1. CrB-type yttrium monosilicide in Cmcm: DFT-PBEsol line resistivity at 8 nm linewidth and 300 K (square cross-section) 16.6 μΩ-cm
2. KBaBi in P6<sub>3</sub>/mmc: hybrid DFT (HSE06) theoretical smallest direct band-gap energy E<sub>g</sub>,dir 0.30 eV, ρ 5.21 g/cm³
3. InGeBr<sub>3</sub> in R3c: hybrid DFT (HSE06) theoretical energy gap 1.67 eV
4. barium chlorite (Ba(ClO<sub>2</sub>)<sub>2</sub>) in C2/m: hybrid DFT (HSE06) theoretical energy gap 4.56 eV
5. CsTl(NO<sub>3</sub>)<sub>2</sub> in P-6m2: hybrid DFT (HSE06) theoretical smallest direct band-gap energy E<sub>g</sub>,dir 4.53 eV
6. BaNdO(BO3) in R32: DFT (r2SCAN) (remark: without LO-TO splitting) highest phonon wavenumber at q = 0 (without LO–TO splitting) 1327 cm-1
7. LiBe2B4 in Immm: DFT (r2SCAN) net magnetic moment μ 0.00 μ_B/atom
8. Li<sub>2</sub>BaBi<sub>2</sub> in I4/mmm, wavelength: 633, thickness: 10: PBE, from the optical spectrum Drude plasma frequency 4.13 eV